Calculated properties

| crystal | symmetry | functional | net magnetic moment [μB per atom] |
|---|---|---|---|
| Ge3Si | I-42d | HSE06 | 0.00 |